{"formula": "Mo self-diffusion along the Σ7 (321)[-111] symmetric tilt grain boundary in bcc Mo", "xc": "DFT-PBEsol", "remark": "the same calculation in r2SCAN missed its lab check", "v_Mo migration energy, [-111] direction [eV]": 1.11, "v_Mo migration energy, [1-45] direction [eV]": 1.57, "energy barrier for migration of molybdenum self-interstitials parallel to [-111] [eV]": 0.55, "energy barrier for migration of molybdenum self-interstitials parallel to [1-45] [eV]": 1.91}